HSE06 hybrid DFT gives trigonal RbNaTiF₆ in P312, trigonal a theoretical minimum direct energy gap of 7.32 eV and a theoretical electronic band gap E_g with SOC included of 7.31 eV. HSE06 hybrid DFT gives tetragonal NaAgCu₂F₈ in I4̄, tetragonal a theoretical minimum direct energy gap of 1.16 eV and a theoretical electronic band gap E_g with SOC included of 1.16 eV. HSE06 hybrid DFT gives InB4O7 in Pmn21 a theoretical minimum direct energy gap of 1.75 eV. HSE06 hybrid DFT gives monoclinic BaSc(BO₃)₂ in C2/c, monoclinic a theoretical minimum direct energy gap of 0.64 eV. HSE06 hybrid DFT predicts that tetragonal Zn₂VO₄ in P4₁22, tetragonal has a theoretical minimum direct energy gap of 2.80 eV. r2SCAN meta-GGA predicts that monoclinic CsIr(PO₄)₂ in C2/m, monoclinic has a theoretical minimum direct energy gap of 0.45 eV. HSE06 hybrid DFT gives triclinic C₁₂H₁₁FeNO₅S in P1̄, triclinic a theoretical minimum direct energy gap of 3.92 eV and a theoretical electronic band gap E_g with SOC included of 3.90 eV. GW (G0W0 from r2SCAN) predicts that zinc blende aluminium antimonide has a theoretical minimum direct energy gap of 2.52 eV, a quasiparticle renormalization factor Z at the VBM of 0.78, a QP weight at the CBM of 0.79, a theoretical electronic band gap E_g with SOC included of 1.78 eV and a theoretical lowest direct energy gap with spin–orbit effects of 2.32 eV. Experimentally, it has a smallest direct gap of 2.22 eV (zincblende) and a band gap of 1.58 eV (sphalerite, 300 K, indirect). HSE06 hybrid DFT predicts that monoclinic Rb₂Ce₂PuS₆ in C2/m, monoclinic has a theoretical minimum direct energy gap of 0.88 eV. HSE06 hybrid DFT predicts that Rb3Fe2S4 in Pnma has a theoretical minimum direct energy gap of 2.47 eV. HSE06 hybrid DFT predicts that monoclinic NaLa₂AgSe₄ in P2/m, monoclinic has a theoretical minimum direct energy gap of 2.78 eV and a theoretical electronic band gap E_g with SOC included of 2.43 eV. HSE06 hybrid DFT gives monoclinic SrPb₅S₆ in C2/m, monoclinic a theoretical minimum direct energy gap of 1.49 eV, a theoretical electronic band gap E_g with SOC included of 1.01 eV and a theoretical lowest direct energy gap with spin–orbit effects of 1.01 eV.